DFT results

Compound, Space group, Functional, Calculated extent of unoccupied surface states into the band gap [eV], Calculated band gap narrowing due to occupied surface states [eV], Calculated energy range of the band gap covered by surface states [eV]
RbPbSnTe2Cl, Pmn21, a search for surface states (r2SCAN), 0.00, 0.00, 0.00
monoclinic In2LiS3I, #8, a search for surface states (r2SCAN+rVV10), 0.00, 0.00, 0.00